Computed values

At the r²SCAN level, Y- and H-doped o-HfO2 (Pca2₁), Y on 3.12% of cation sites and H on 1.56% of anion sites (fully relaxed (zero stress), one Hf31YO63H SQS realization, single ferroelectric domain, Voigt axes 1 ∥ long lattice vector and 3 ∥ P counted from fluorite) (remark: not checked against measurements) shows an elastic constant C44 of 95 GPa, an elastic constant C55 of 90 GPa and an elastic constant C66 of 132 GPa.
According to DFT-LDA, polar orthorhombic (Pca21) Hf0.5Zr0.5O2 with Sr on 6.25% of the cation sites and Ta on 12.5% of the cation sites (stress-free, one quasi-random Hf13Zr13Ta4Sr2O64 cell, single domain, axis 1 the long one and 3 along the polarization as counted from fluorite) (remark: not checked against measurements) has an elastic constant C44 of 81 GPa, an elastic constant C55 of 81 GPa and an elastic constant C66 of 114 GPa.